Calculated properties

clean (0001) surface of ruthenium, reaction [CH3S]* + Ru(tmm)(CO)3 → [CH3S]Ru(tmm)(CO)2* + CO (Ru(tmm)(CO)3 = tricarbonyl(trimethylenemethane)ruthenium) at a full inhibitor layer of methanethiol (bound by MeSH → CH3S* + ½ H2; 6.3 per nm²), 1.57 nm² cell by optB88-vdW//r2SCAN+rVV10 (remark: not checked against measurements) => ΔEr for forming the adsorbed products from the non-interacting reactants 1.33 eV